Simulation summary

We ran r2SCAN shifted to the HSE06 gap on NdCuOTe [P4/nmm] and found that its static refractive index n(0) is 2.76, its ε$_{∞}$ is 7.64, its n(589 nm) is 3.01, its birefringence Δn at long wavelengths is 0.069, its birefringence (λ = 589 nm) is 0.102 and its direct optical absorption onset E$_{onset}$ at 1 μm⁻¹ is 2.83 eV.
We ran r2SCAN shifted to the HSE06 gap on CrY$_{2}$Tl$_{3}$S$_{6}$ [C2/m, monoclinic] and found that its static refractive index n(0) is 2.75, its ε$_{∞}$ is 7.57, its n(589 nm) is 3.10, its birefringence Δn at long wavelengths is 0.108, its birefringence (λ = 589 nm) is 0.187 and its direct optical absorption onset E$_{onset}$ at 1 μm⁻¹ is 1.82 eV.
We ran r2SCAN+U shifted to the HSE06 gap on V$_{2}$Li$_{3}$Na$_{3}$F$_{12}$ [R$\bar{3}$c, rhombohedral] and found that its static refractive index n(0) is 1.42, its ε$_{∞}$ is 2.01, its n(589 nm) is 1.43, its Abbe value is 76, its direct optical absorption onset E$_{onset}$ at 1 μm⁻¹ is 7.26 eV and its computed excess of the optical onset over the energy gap is 3.61 eV.
When TcAgTlBr$_{6}$ [P312, trigonal] is calculated with r2SCAN+rVV10 shifted to the HSE06 gap, the static refractive index n(0) is 2.29, the ε$_{∞}$ is 5.26, the n(589 nm) is 2.65, the birefringence Δn at long wavelengths is 0.035, the birefringence (λ = 589 nm) is 0.148 and the direct optical absorption onset E$_{onset}$ at 1 μm⁻¹ is 1.87 eV.
When Ni$_{2}$Mn$_{3}$WP$_{6}$O$_{24}$ [P1, triclinic] is calculated with r2SCAN+U shifted to the HSE06 gap, the static refractive index n(0) is 1.91, the ε$_{∞}$ is 3.66, the n(589 nm) is 1.97, the birefringence Δn at long wavelengths is 0.057, the birefringence (λ = 589 nm) is 0.081 and the direct optical absorption onset E$_{onset}$ at 1 μm⁻¹ is 1.53 eV.
We ran r2SCAN+U shifted to the HSE06 gap on K2FePuO6 [Fm-3m] and found that its static refractive index n(0) is 2.51, its ε$_{∞}$ is 6.28, its n(589 nm) is 2.85, its direct optical absorption onset E$_{onset}$ at 1 μm⁻¹ is 2.58 eV, its computed excess of the optical onset over the energy gap is 0.03 eV and its direct optical absorption onset E$_{onset}$ at 10 μm⁻¹ is 2.69 eV.
When C$_{13}$H$_{14}$N$_{2}$O$_{3}$ [P$\bar{1}$, triclinic] is calculated with r2SCAN+rVV10 shifted to the HSE06 gap, the static refractive index n(0) is 1.82, the ε$_{∞}$ is 3.30, the n(589 nm) is 1.92, the birefringence Δn at long wavelengths is 0.602, the birefringence (λ = 589 nm) is 0.789 and the direct optical absorption onset E$_{onset}$ at 1 μm⁻¹ is 3.11 eV.
We ran r2SCAN+rVV10 shifted to the HSE06 gap on Cd4Te3Se [Pmm2] and found that its static refractive index n(0) is 2.65, its ε$_{∞}$ is 7.01, its n(589 nm) is 2.90, its birefringence Δn at long wavelengths is 0.006, its birefringence (λ = 589 nm) is 0.042 and its direct optical absorption onset E$_{onset}$ at 1 μm⁻¹ is 1.48 eV.